Compound  Case  Functional  Remark  Result
bare SnO2(110) in the rutile structure  ordered monolayer of the alcohol C8H18O (R-OH → RO* + H*, R = octyl, H* on a surface anion), 4.66 molecules per nm², 2 per cell  rev-vdW-DF2  sensitive to the slab's thickness; protons moved, so the layer isn't quite the equation's product  tail gauche bond count 1 per cell; average number of bonds to the surface 1 per molecule; bond length ⟨r(O_mol–Sn_surf)⟩ 2.14 angstrom
(111) face of bare iridium  ordered monolayer of the carboxylic acid C12H25NO2 (R-COOH → RCOO* + ½ H2, R = 11-aminoundecyl), 4.49 molecules per nm², 2 per cell  rev-vdW-DF2  -  tail gauche bond count 0 per cell; average number of bonds to the surface 2 per molecule; bond length ⟨r(O_mol–Ir_surf)⟩ 2.11 angstrom
(111) face of bare platinum  ordered monolayer of the alkyne C10H18 (R-C≡CH → RCC* + ½ H2, R = octyl), 3.75 molecules per nm², 1 per cell  rev-vdW-DF2  -  tail gauche bond count 0 per cell; average number of bonds to the surface 4 per molecule; bond length ⟨r(C_mol–Pt_surf)⟩ 2.08 angstrom
clean (001) surface of monoclinic HfO2  ordered monolayer of the thiol C6H5F9S (R-SH → RS* + H*, R = 1H,1H,2H,2H-perfluorohexyl, H* on a surface anion), 3.79 molecules per nm², 1 per cell  rev-vdW-DF2  -  tail gauche bond count 0 per cell; average number of bonds to the surface 2 per molecule; bond length ⟨r(S_mol–Hf_surf)⟩ 2.75 angstrom
bare Co(0001)  ordered monolayer of the amine C10H6F17N (R-NH2 → RNH2*, R = 1H,1H,2H,2H-perfluorodecyl), 2.72 molecules per nm², 1 per cell  rev-vdW-DF2  -  tail gauche bond count 0 per cell; average number of bonds to the surface 1 per molecule; length of the bond between the molecule's nitrogen atom and the surface cobalt atom 2.09 angstrom
clean AlN(10-10) surface  ordered monolayer of the amine C10H6F17N (R-NH2 → RNH2*, R = 1H,1H,2H,2H-perfluorodecyl), 2.59 molecules per nm², 2 per cell  rev-vdW-DF2  protons moved, so the layer isn't quite the equation's product  tail gauche bond count 1 per cell; average number of bonds to the surface 1.5 per molecule; bond length ⟨r(N_mol–Al_surf)⟩ 2.00 angstrom
bare TiO2(110) in the rutile structure  ordered monolayer of the thiol C11H24S (R-SH → RS* + H*, R = undecyl, H* on a surface anion), 5.23 molecules per nm², 2 per cell  rev-vdW-DF2  sensitive to the slab's thickness; not every molecule is bonded to the surface; protons moved, so the layer isn't quite the equation's product  tail gauche bond count 0 per cell; average number of bonds to the surface 0.5 per molecule; length of the bond between the molecule's sulfur atom and the surface titanium atom 2.39 angstrom
bare GeO2(110) in the rutile structure  ordered monolayer of the phosphonic acid C8H19O3P (R-PO(OH)2 → RPO3H* + H*, R = octyl, H* on a surface anion), 4.2 molecules per nm², 3 per cell  rev-vdW-DF2  sensitive to the slab's thickness; not every molecule is bonded to the surface; a proton has passed between the heads, so the equation gives their average form  tail gauche bond count 0 per cell; average number of bonds to the surface 1.33 per molecule; bond length ⟨r(O_mol–Ge_surf)⟩ 1.94 angstrom
clean ZrN(100) surface  ordered monolayer of the amine C8H19N (R-NH2 → RNH2*, R = octyl), 4.77 molecules per nm², 1 per cell  rev-vdW-DF2  -  tail gauche bond count 0 per cell; average number of bonds to the surface 1 per molecule; length of the bond between the molecule's nitrogen atom and the surface zirconium atom 2.45 angstrom
bare Pd(111)  ordered monolayer of the phosphonic acid C8H19O3P (R-PO(OH)2 → RPO3H* + ½ H2, R = octyl), 4.36 molecules per nm², 2 per cell  rev-vdW-DF2  r2SCAN+rVV10's magnetism here may be an artefact  tail gauche bond count 0 per cell; average number of bonds to the surface 2.5 per molecule; bond length ⟨r(O_mol–Pd_surf)⟩ 2.24 angstrom
bare RuAl(110)  ordered monolayer of the alkyne C6H10 (R-C≡CH → RCC* + ½ H2, R = butyl), 3.99 molecules per nm², 1 per cell  rev-vdW-DF2  r2SCAN+rVV10's magnetism here may be an artefact  tail gauche bond count 0 per cell; average number of bonds to the surface 6 per molecule; bond length ⟨r(C_mol–Al_surf)⟩ 2.04 angstrom; bond length ⟨r(C_mol–Ru_surf)⟩ 2.17 angstrom
(111) face of bare silver  ordered monolayer of the alkyne C14H26 (R-C≡CH → RCC* + ½ H2, R = dodecyl), 3.97 molecules per nm², 2 per cell  rev-vdW-DF2  -  tail gauche bond count 0 per cell; average number of bonds to the surface 3 per molecule; bond length ⟨r(C_mol–Ag_surf)⟩ 2.31 angstrom